At the SevenNet-0 (machine-learned potential) level, Lu3ScO6 in R-3 shows a C44 of 66.19 GPa, a Voigt-Reuss-Hill Poisson ratio ν_VRH of 0.308, a polycrystalline longitudinal elastic wave velocity v_l of 5.473 km/s, a v_t (polycrystal) of 2.882 km/s and a θ_D from elastic constants of 403.0 K.
According to PET-MAD-S 1.6 (machine-learned potential), TaNb7 in I4/mmm has a C44 of 9.18 GPa, a Voigt-Reuss-Hill Poisson ratio ν_VRH of 0.441, a polycrystalline longitudinal elastic wave velocity v_l of 3.654 km/s, a v_t (polycrystal) of 1.190 km/s and a θ_D from elastic constants of 153.3 K.
At the SevenNet-l3i5 (machine-learned potential) level, Fe3Pt2Co5 in P4/mmm shows a C44 of 122.1 GPa and a Voigt-Reuss-Hill Poisson ratio ν_VRH of 0.371.
At the MACE-MPA-0 (machine-learned potential) level, Co2AgNi in P4/mmm shows a C44 of 104.7 GPa, a Voigt-Reuss-Hill Poisson ratio ν_VRH of 0.309, a polycrystalline longitudinal elastic wave velocity v_l of 5.298 km/s, a v_t (polycrystal) of 2.785 km/s and a θ_D from elastic constants of 397.6 K.